DFT results

1. Hf-Pd-Cd compound HfPd6Cd (P4/mmm, tetragonal), on the lattice of HfPd6In: DFT (PBEsol) density of states within about 0.2 eV of the Fermi level 0.751 states/eV per atom
2. BaAgGe3 (I4mm): MVS density of states within about 0.2 eV of the Fermi level 0.200 states/eV per atom
3. Co-Ni compound CoNi5 (P-62m, hexagonal), on the lattice of CoPd5: DFT-LDA density of states within about 0.2 eV of the Fermi level 2.163 states/eV per atom, spin polarisation near the Fermi level -81.97 %, largest spin moment on one atom 1.951 μB
4. Mg-Ni-In compound MgNi2In (P4/mmm, tetragonal): DFT (PBEsol) density of states within about 0.2 eV of the Fermi level 0.593 states/eV per atom, mean Fermi velocity 4.931 10⁵ m/s, shear modulus (Hill average) 43.19 GPa, Young's modulus (Hill average) 115.8 GPa, Drude plasma energy (mean over directions) 6.096 eV, Drude plasma energy (in the basal plane) 5.910 eV